Calculated properties

1. GaSb, defect pair of a missing Ga atom and the H interstitial: HSE binding energy Eb for v_{Ga}^2- + H_{i}^+ ⇌ (v_{Ga}-H_{i})^- (positive if bound) 1.40 eV, binding energy Eb for v_{Ga}^3- + H_{i}^+ ⇌ (v_{Ga}-H_{i})^2- (positive if bound) 1.57 eV